First-principles data

- rhombohedral VMgN2 (R-3m): PBEsol+DMFT largest persistent d-electron local moment in the paramagnet 0.356 μB, max. instantaneous d moment 1.657 μB, quasi-particle mass in units of the bare band mass 1.427
- monoclinic CrCoCu2O4 (C2/m), under biaxial strain of -1.2% in the (001) plane: PBEsol+DMFT largest persistent d-electron local moment in the paramagnet 2.849 μB, max. instantaneous d moment 3.012 μB
- tetragonal PtPdNbTi3 (I4/mmm): PBEsol+DMFT largest persistent d-electron local moment in the paramagnet 0.262 μB, max. instantaneous d moment 1.768 μB, quasi-particle mass in units of the bare band mass 1.189
- trigonal MoNaCsCl6 (P312), under biaxial strain of -1.2% in the (0001) plane: PBEsol+DMFT largest persistent d-electron local moment in the paramagnet 1.873 μB, max. instantaneous d moment 2.264 μB
- TaTi3C2 (P-3m1): PBEsol+DMFT largest persistent d-electron local moment in the paramagnet 0.135 μB, max. instantaneous d moment 1.548 μB, quasi-particle mass in units of the bare band mass 1.098
- beta-Nb2N: PBEsol+DMFT largest persistent d-electron local moment in the paramagnet 0.000 μB, max. instantaneous d moment 1.674 μB, quasi-particle mass in units of the bare band mass 1.093
- Sr2YFeO6 (Fm-3m): PBEsol+DMFT (remark: not the ground state) largest persistent d-electron local moment in the paramagnet 2.891 μB, max. instantaneous d moment 3.149 μB
- monoclinic FeC2N2S2 (C2/m), -0.75% [100] uniaxial strain: PBEsol+DMFT (remark: not the ground state) largest persistent d-electron local moment in the paramagnet 3.758 μB, max. instantaneous d moment 3.802 μB